DFT results

## ordered BBr0.5I2.5 (Pm), external pressure of 4 GPa
HSE06+D3 results
volume: 29.7 Å³ per atom